According to r2SCAN+rVV10, the etch step (*O)3SiH + HF(g) + H2O(g) → (*O)2SiHF + *OH + H2O(g) (HF breaking the Si-O back bond, with H2O as the proton's relay) on α-cristobalite SiO$_2$(101) with 4.9 × 10¹⁴ Si-H cm⁻² (1.63 nm² cell) has a zero-point contribution to the activation barrier measured from the adsorbed reactant of -0.04 eV, a ΔZPE (separated reactants → TS) of 0.13 eV, a zero-point correction ΔE$_{ZPE}$ to the adsorption energy of the co-adsorbed reactant pair of 0.17 eV and a zero-point energy correction to the reaction energy from separated reactants to separated products of 0.10 eV.
At the r2SCAN+rVV10 level, the reaction N-SiH(NH2)2* + NH3 → N-Si(NH2)3* + H2 (co-reactant's ligand exchange; following N-H* + SiH2Cl2 → N-SiH2Cl* + HCl and then N-SiH2Cl* + NH3 → N-SiH2(NH2)* + HCl and then N-SiH2(NH2)* + NH3 → N-SiH(NH2)2* + H2; the grafted Si is bonded to one NH of the surface) on β-Si$_3$N$_4$(0001) surface with 6.0 NH$_2$/nm² and 6.0 NH/nm² (1.50 nm² cell) shows a zero-point vibrational energy (ZPVE) correction to the barrier from the adsorbed state of -0.06 eV, a ΔZPE (separated reactants → transition state) of 0.00 eV, a zero-point energy correction to the adsorption energy before reaction of 0.06 eV and a zero-point energy correction to the reaction energy (separated reactants to separated products) of -0.19 eV.
According to r2SCAN+rVV10, the reaction H(g) + F* → HF(g) (abstraction by a radical) at a surface Ge atom on F-covered Ge(111) (1.25 nm² cell) has a ZPE contribution to the surface reaction barrier E$_a$, referenced to the adsorbed reactant of 0.00 eV, a ZPE(TS) − ZPE(separated reactants) of 0.01 eV and a zero-point energy correction to the adsorption energy before reaction of 0.01 eV.
At the r2SCAN+rVV10 level, the reaction NH3(g) → NH2* + H* (dissociative adsorption; NH2 goes to the Ge atom and H to the Sn atom) at the two atoms of one dimer (bare Ge and bare Sn) on otherwise H-passivated Ge(001)-2×1 surface (2.56 nm² cell) shows a ZPE contribution to the surface reaction barrier E$_a$, referenced to the adsorbed reactant of -0.22 eV, a ZPE(TS) − ZPE(separated reactants) of -0.10 eV, a zero-point energy correction to the adsorption energy before reaction of 0.12 eV and a zero-point energy correction to the reaction energy from the separated reactants to the product of -0.07 eV.
According to r2SCAN+rVV10, the reaction O-H* + TiCl4 → O-TiCl3* + HCl (first ligand exchange) on amorphous Al2O3 with 7.2 OH per nm² (1.11 nm² cell) (remark: one patch of a glass that a learned potential made; other bonds change too) has a ZPE contribution to the surface reaction barrier E$_a$, referenced to the adsorbed reactant of -0.11 eV, a ZPE(TS) − ZPE(separated reactants) of -0.05 eV and a zero-point energy correction to the reaction energy from the separated reactants to the separated products of -0.10 eV.
According to r2SCAN+rVV10, the etch step F(g) → F (on the site's own Si), with the surface's Ge-Si (the named bond) parted (the first reaction of F• near the Si-Ge back bond of (*Ge)2(*SiF)SiF; Ge in place of two of the site's Si neighbours) on Si(100)-(2×1):F with one F on each dimer atom (1.18 nm² cell) (remark: the etchant has already bound at the start; the path was followed in a higher electronic state; the saddle may be that of another motion) has a ZPE correction to the activation energy (from the start of the reaction path) of -0.02 eV.